In3Pt12Ti (P4/mmm) by r²SCAN → shear modulus of elasticity 77 GPa, E 207 GPa
LuAsSe (Pnma), (100) surface by r2SCAN+rVV10 → IP 5.9 eV
zinc-blende aluminium antimonide by the study of doping limits (r2SCAN, against HSE06's band edges) → p-type doping limit above the VBM -0.58 eV, n-type dopability limit below the conduction-band minimum (CBM) -0.04 eV, lower of the two doping limits, each measured into the gap from its band edge -0.58 eV
Ag2GeS4Sr (I222) by r2SCAN+rVV10 → E_f -0.9 eV per atom